Relaxed structures from a DFT study of the aqueous cleavage of the Sn-O bond of Sn(CH3)(OH)2-OSn(OH)2CH3 (a cluster model of a tin-oxo resist) by HCl; 3 further explicit waters, its parts already together

They can include metastable forms and fragments. Learned potentials proposed many of the starting structures.

An intermediate (2 C, 1 Cl, 17 H, 8 O and 2 Sn atoms, singlet), relaxed in B3LYP-D4 in a continuum of water:
30
pbc="F F F"
C 2.684 1.767 0.997
Sn 0.563 1.71 1.018
O -0.217 2.5 2.688
O -0.434 2.642 -0.472
O -0.351 -0.048 0.905
Sn 0.329 -1.835 0.314
C 2.34 -2.473 0.593
O 1.155 -0.7 -1.601
O -0.922 -2.635 -1.022
Cl -0.753 -2.973 2.255
O -0.741 0.886 -2.536
O -2.847 -0.692 -1.669
O -3.005 0.19 0.886
H 3.041 1.214 1.876
H 3.001 2.817 1.034
H 3.021 1.285 0.069
H -1.184 2.406 2.704
H -0.049 3.505 -0.695
H 2.965 -1.57 0.615
H 2.409 -3.026 1.538
H 2.613 -3.11 -0.259
H 0.46 -0.09 -2.002
H -1.622 -1.994 -1.282
H -2.017 0.086 0.97
H -0.681 1.588 -1.842
H 1.931 -0.143 -1.427
H -3.062 -0.375 -0.752
H -1.552 0.376 -2.308
H -3.694 -0.86 -2.107
H -3.381 -0.447 1.511

An intermediate (2 C, 1 Cl, 17 H, 8 O and 2 Sn atoms, singlet), relaxed in B3LYP-D4 in a continuum of water:
30
pbc="F F F"
C -2.762 2.14 -1.496
Sn -1.364 0.629 -0.966
O 0.314 2.042 -2.085
O 1.242 -1.62 -0.438
O -0.16 0.778 0.62
Sn 1.782 0.326 0.713
C 2.673 -0.907 2.201
O -0.775 -2.669 1.014
O 2.512 0.811 -1.121
Cl 2.425 2.563 1.629
O -2.433 -0.893 -0.08
O -0.505 -0.687 -2.257
O -0.995 -0.476 2.934
H -3.752 1.835 -1.133
H -2.754 2.235 -2.59
H -2.439 3.077 -1.024
H 0.298 2.954 -1.754
H 0.712 -1.385 -1.249
H 2.68 -0.352 3.147
H 2.075 -1.824 2.275
H 3.696 -1.131 1.869
H -1.47 -2.1 0.571
H -0.948 -1.386 2.589
H -0.789 0.059 2.13
H -1.062 -3.587 0.895
H -3.168 -1.198 -0.636
H -0.073 -0.233 -2.998
H 0.59 -2.129 0.119
H 3.242 1.446 -1.046
H 1.208 1.681 -1.832

The reactants' complex (2 C, 1 Cl, 17 H, 8 O and 2 Sn atoms, singlet), relaxed in B3LYP-D4 in a continuum of water:
30
pbc="F F F"
C -2.54 -2.438 -1.31
Sn -1.087 -1.399 -0.148
O 0.555 -2.897 -0.596
O -0.367 -0.4 -2.074
O 0.444 -0.219 0.625
Sn 1.106 1.926 0.526
C 2.624 1.577 1.975
O -0.849 2.227 1.035
O 1.423 3.939 0.195
Cl 2.705 -2.276 1.385
O -1.373 -2.222 1.693
O -2.35 0.365 0.251
O 1.273 1.468 -1.453
H -2.018 -3.004 -2.092
H -3.088 -3.116 -0.642
H -3.219 -1.7 -1.755
H 1.352 -2.791 0.011
H -1.084 -0.078 -2.643
H 3.12 0.626 1.744
H 2.141 1.524 2.96
H 3.329 2.418 1.934
H -1.117 3.149 0.897
H 0.799 4.312 -0.448
H 1.188 -0.79 0.94
H 0.898 -2.838 -1.505
H -0.777 -1.839 2.356
H -2.901 0.636 -0.503
H -1.807 1.192 0.552
H 0.264 0.383 -1.911
H 1.358 2.266 -1.999
